{"formula": "MoF6 on the bare palladium (111) surface", "case": "coverage 0.95 per nm², intact", "xc": "r2SCAN+rVV10", "d_min(F_ads-Pd_surf) [Å]": 2.37, "maximum change in Mo–F bond length upon adsorption [Å]": 0.062}